Calculated properties

When KMnFeF7 in #15 is calculated with r2SCAN+U, the maximum altermagnetic spin splitting is 0.24 eV, the avg. altermagnetic splitting ΔE_avg is 0.060 eV and the energy of the lowest non-altermagnetic order relative to the lowest altermagnetic order is 3.5 meV per magnetic atom.
We ran r2SCAN on CuFeO(PO4) in #62 and found that its maximum altermagnetic spin splitting is 0.22 eV, its avg. altermagnetic splitting ΔE_avg is 0.019 eV and its energy of the lowest non-altermagnetic order relative to the lowest altermagnetic order is 23.4 meV per magnetic atom.
We ran r2SCAN on SrFeON in #24 and found that its maximum altermagnetic spin splitting is 0.22 eV, its avg. altermagnetic splitting ΔE_avg is 0.047 eV and its energy of the lowest non-altermagnetic order relative to the lowest altermagnetic order is 38.6 meV per magnetic atom.
We ran r2SCAN+rVV10 on CuFeVO5 in #15 and found that its maximum altermagnetic spin splitting is 0.44 eV, its avg. altermagnetic splitting ΔE_avg is 0.075 eV and its energy of the lowest non-altermagnetic order relative to the lowest altermagnetic order is 27.9 meV per magnetic atom.
We ran r2SCAN+U+rVV10 on CoTeO3 (cobalt tellurite) in #62 and found that its maximum altermagnetic spin splitting is 0.13 eV, its avg. altermagnetic splitting ΔE_avg is 0.024 eV and its energy of the lowest non-altermagnetic order relative to the lowest altermagnetic order is 0.5 meV per magnetic atom.
When K2OsTaO6 in #74 is calculated with r2SCAN+rVV10, the maximum altermagnetic spin splitting is 0.20 eV, the avg. altermagnetic splitting ΔE_avg is 0.032 eV and the energy of the lowest non-altermagnetic order relative to the lowest altermagnetic order is 2.2 meV per magnetic atom.
We ran r2SCAN on Cs2ZnCo2S4 in #134 and found that its maximum altermagnetic spin splitting is 0.35 eV, its avg. altermagnetic splitting ΔE_avg is 0.057 eV and its energy of the lowest non-altermagnetic order relative to the lowest altermagnetic order is 0.0 meV per magnetic atom.
When SrReOF4 in #15 is calculated with r2SCAN, the maximum altermagnetic spin splitting is 0.02 eV, the avg. altermagnetic splitting ΔE_avg is 0.005 eV and the energy of the lowest non-altermagnetic order relative to the lowest altermagnetic order is -0.1 meV per magnetic atom.
When ReBr2Cl2 in #43 is calculated with r2SCAN+rVV10, the maximum altermagnetic spin splitting is 0.32 eV, the avg. altermagnetic splitting ΔE_avg is 0.055 eV and the energy of the lowest non-altermagnetic order relative to the lowest altermagnetic order is 3.9 meV per magnetic atom.
We ran r2SCAN on CuMnSeI in #9 and found that its maximum altermagnetic spin splitting is 0.23 eV, its avg. altermagnetic splitting ΔE_avg is 0.044 eV and its energy of the lowest non-altermagnetic order relative to the lowest altermagnetic order is 6.6 meV per magnetic atom.
We ran r2SCAN+rVV10 on CoFeO(PO4) in #15 and found that its maximum altermagnetic spin splitting is 0.42 eV and its avg. altermagnetic splitting ΔE_avg is 0.084 eV.
When CaCrO3 in #62 is calculated with r2SCAN+U, the maximum altermagnetic spin splitting is 0.14 eV, the avg. altermagnetic splitting ΔE_avg is 0.012 eV and the energy of the lowest non-altermagnetic order relative to the lowest altermagnetic order is 0.0 meV per magnetic atom.
When BaNiSiO4 in #33 is calculated with r2SCAN+U, the maximum altermagnetic spin splitting is 0.09 eV, the avg. altermagnetic splitting ΔE_avg is 0.014 eV and the energy of the lowest non-altermagnetic order relative to the lowest altermagnetic order is 0.5 meV per magnetic atom.
We ran r2SCAN on LaCuO3 in #167 and found that its maximum altermagnetic spin splitting is 0.12 eV and its energy of the lowest non-altermagnetic order relative to the lowest altermagnetic order is 79.9 meV per magnetic atom.
When CuMnF6 in #74 is calculated with r2SCAN, the maximum altermagnetic spin splitting is 0.35 eV, the avg. altermagnetic splitting ΔE_avg is 0.061 eV and the energy of the lowest non-altermagnetic order relative to the lowest altermagnetic order is 0.4 meV per magnetic atom.
When V2OCl2 in I4/mmm is calculated with r2SCAN, the maximum altermagnetic spin splitting is 1.43 eV, the avg. altermagnetic splitting ΔE_avg is 0.523 eV and the energy of the lowest non-altermagnetic order relative to the lowest altermagnetic order is 0.1 meV per magnetic atom.
We ran r2SCAN+rVV10 on YRuO3 in Pnma and found that its maximum altermagnetic spin splitting is 0.10 eV, its avg. altermagnetic splitting ΔE_avg is 0.016 eV and its energy of the lowest non-altermagnetic order relative to the lowest altermagnetic order is 2.7 meV per magnetic atom.
We ran r2SCAN+U on CoPd2F6 in #136 and found that its maximum altermagnetic spin splitting is 0.20 eV, its avg. altermagnetic splitting ΔE_avg is 0.036 eV and its energy of the lowest non-altermagnetic order relative to the lowest altermagnetic order is 10.6 meV per magnetic atom.
When Cu3MnO4 in #51 is calculated with r2SCAN, the maximum altermagnetic spin splitting is 0.10 eV, the avg. altermagnetic splitting ΔE_avg is 0.017 eV and the energy of the lowest non-altermagnetic order relative to the lowest altermagnetic order is 0.2 meV per magnetic atom.
We ran r2SCAN+U+rVV10 on ZnMn2Cl6 in Pnnm and found that its maximum altermagnetic spin splitting is 0.41 eV, its avg. altermagnetic splitting ΔE_avg is 0.071 eV and its energy of the lowest non-altermagnetic order relative to the lowest altermagnetic order is 0.2 meV per magnetic atom.
We ran r2SCAN on Mg4Mn2GeO8 in #139 and found that its maximum altermagnetic spin splitting is 0.32 eV, its avg. altermagnetic splitting ΔE_avg is 0.077 eV and its energy of the lowest non-altermagnetic order relative to the lowest altermagnetic order is 23.8 meV per magnetic atom.
When Ca2Fe2O5 (dicalcium ferrite) in #26 is calculated with r2SCAN+U, the maximum altermagnetic spin splitting is 0.08 eV, the avg. altermagnetic splitting ΔE_avg is 0.016 eV and the energy of the lowest non-altermagnetic order relative to the lowest altermagnetic order is 35.4 meV per magnetic atom.
We ran r2SCAN on SrFeO2F in Imma and found that its maximum altermagnetic spin splitting is 0.05 eV, its avg. altermagnetic splitting ΔE_avg is 0.015 eV and its energy of the lowest non-altermagnetic order relative to the lowest altermagnetic order is 38.9 meV per magnetic atom.
We ran r2SCAN+U on Co2VO5 in C2/c and found that its maximum altermagnetic spin splitting is 0.39 eV, its avg. altermagnetic splitting ΔE_avg is 0.104 eV and its energy of the lowest non-altermagnetic order relative to the lowest altermagnetic order is 27.6 meV per magnetic atom.